Formula & System & Method & Remark & non-dissociative adsorption energy (negative if bound) [eV] \\
\hline
amorphous Al2O3 surface bearing 7.2 OH groups per nm² & bis(cyclopentadienyl)dihydridomolybdenum adsorbed on a full inhibitor layer of (dimethylamino)trimethylsilane (bound by SiMe3(NMe2) + H* → SiC3H9* + C2H7N; 2.7 per nm²), in-plane cell area 1.11 nm² & rev-vdW-DF2//r2SCAN+rVV10 & not checked against measurements; one patch of a glass that a learned potential made; the slab has a lower form & -0.59 \\
amorphous SiO2 with 4.1 OH per nm² & tricarbonyl(2,3-dimethylbutadiene)ruthenium adsorbed on a full inhibitor layer of butylphosphonic acid (bound by BuPO3H2 + OH* → PC4H10O3* + H2O; 3.4 per nm²), less one molecule per cell,, 1.45 nm² cell & r2SCAN+rVV10 & not checked against measurements; one patch of a glass that a learned potential made; the slab has a lower form & -0.82 \\
amorphous Si3N4 bearing 4.3 fluorine atoms and 4.3 NH groups per square nanometer & tricarbonyl(trimethylenemethane)ruthenium adsorbed, in-plane cell area 1.16 nm² & rev-vdW-DF2//r2SCAN+rVV10 & not checked against measurements; one patch of a glass that a learned potential made; the slab has a lower form & -0.59 \\
pristine Ru(0001) & 1,3-diisopropylimidazol-2-ylidene adsorbed, in-plane cell area 1.01 nm² & rev-vdW-DF2//r2SCAN+rVV10 & this method missed its lab check on desorption; crowded by its periodic images & -2.80 \\
Mo(110), with half a layer of O in threefold hollows (2×1) & H2 adsorbed, 1.12 nm² cell & optB88-vdW//r2SCAN+rVV10 & not checked against measurements & 0.02 \\
amorphous HfO2 surface bearing 6.7 OH groups per nm² & MoCl5 adsorbed on a full inhibitor layer of (dimethylamino)trimethylsilane (bound by SiMe3(NMe2) + H* → SiC3H9* + C2H7N; 2.5 per nm²), in-plane cell area 1.19 nm² & rev-vdW-DF2//r2SCAN+rVV10 & not checked against measurements; one patch of a glass that a learned potential made & -0.61 \\
(111) face of TiN with a complete NH adlayer in the bulk-continuation nitrogen sites & RuO4 adsorbed, in-plane cell area 0.93 nm² & rev-vdW-DF2//r2SCAN+rVV10 & not checked against measurements; a structure isn't fully relaxed; includes a rearrangement of the surface & -2.10 \\
pristine W(110) & MoO2Cl2 adsorbed on a full inhibitor layer of dichlorodimethylsilane (bound by SiMe2Cl2 → SiC2H6* + 2 Cl*; 2.0 per nm²), in-plane cell area 1.48 nm² & r2SCAN+rVV10 & not checked against measurements; the inhibitors move aside, over an unknown barrier & -3.11 \\